Simulation summary

Within r2SCAN+rVV10 with HSE06 band edges, cubic Na2S(111) grown on cubic SiC2N4(111) is found to have a valence offset (film less substrate) of 0.779 eV and a conduction offset (film less substrate) of -1.20 eV.
Within r2SCAN+rVV10 with HSE06 band edges, P3121 AlPO4(0001) on P42/mnm SnO2(101) is found to have a valence offset (film less substrate) of -0.825 eV and a conduction offset (film less substrate) of 4.16 eV.
Within r2SCAN+rVV10 with HSE06 band edges, rhombohedral NaHoS2(0001) grown on monoclinic Al2O3(100), coincidence cell 2 (remark: 4f levels left out) is found to have a valence offset (film less substrate) of 3.71 eV and a conduction offset (film less substrate) of 0.179 eV.
tetragonal CuGaS2(103) grown on orthorhombic FeP2(010) was studied in r2SCAN+rVV10 with HSE06 band edges, where its valence offset (film less substrate) equals 0.582 eV and its conduction offset (film less substrate) equals 1.15 eV.
tetragonal Cu2CdSnTe4(101) grown on tetragonal SnO2(110) was studied in r2SCAN+rVV10 with HSE06 band edges, where its valence offset (film less substrate) equals 2.89 eV and its conduction offset (film less substrate) equals 0.548 eV.
orthorhombic Ca2Ge(001) grown on tetragonal HfO2(001) was studied in r2SCAN+rVV10 with HSE06 band edges, where its valence offset (film less substrate) equals 5.21 eV and its conduction offset (film less substrate) equals -0.395 eV.
Within r2SCAN+rVV10 with HSE06 band edges, cubic Ba2MgWO6(110) grown on rhombohedral Ba3As2O8(01-12), coincidence cell 2 is found to have a valence offset (film less substrate) of 0.381 eV and a conduction offset (film less substrate) of -1.60 eV.
hexagonal BN(0001) grown on rhombohedral LiCoO2(0001) was studied in r2SCAN+rVV10 with HSE06 band edges, where its valence offset (film less substrate) equals -2.12 eV and its conduction offset (film less substrate) equals -0.852 eV.